Computed values

With r2SCAN+U, we obtain for Rh2AlFeO6 in Cm a density of 5.85 g/cm³ and an energy above competing phases of 75 meV/atom. With r2SCAN+rVV10, we obtain for RuZrF8 in P2/m a density of 4.38 g/cm³, an energy above competing phases of 32 meV/atom and a cohesive energy of 4.96 eV/atom. Calculations on SnWO5 in P-1 with r2SCAN+rVV10 yield a density of 7.50 g/cm³, an energy above competing phases of 24 meV/atom and a cohesive energy of 5.88 eV/atom. With DFT (r2SCAN), we obtain for SnFeMn2Ti2 in P-3m1 a density of 6.89 g/cm³, a cohesive energy of 4.13 eV/atom and a states at Fermi level of 0.924 per eV per atom. Calculations on FeMn4CoN4 in Cmmm with DFT (r2SCAN) yield a density of 6.38 g/cm³, an energy above competing phases of 88 meV/atom, a cohesive energy of 4.57 eV/atom and a states at Fermi level of 0.28 per eV per atom. Calculations on VTa2N5 in P-1 with DFT (r2SCAN) yield a density of 8.12 g/cm³ and a cohesive energy of 6.63 eV/atom. Calculations on RuGa2O5 in C2/c with DFT (r2SCAN) yield a density of 6.49 g/cm³, an energy above competing phases of 71 meV/atom and a cohesive energy of 4.95 eV/atom. With r2SCAN+U+rVV10, we obtain for VSnF4 in P63/mmc a density of 5.11 g/cm³, an energy above competing phases of 218 meV/atom and a states at Fermi level of 0.06 per eV per atom.